crystal & functional & remark & reaction energy (each species adsorbed separately) [eV] \\
\hline
the reaction MoH2(cyclo[CCHCHCHCH])(Cp)* → MoH2(Cp)* + cyclo[CCHCHCHCH]* on Si-terminated hexagonal MoSi2(10-11) & r2SCAN+rVV10//rev-vdW-DF2 & this method puts whole depositions too far uphill & -0.82 \\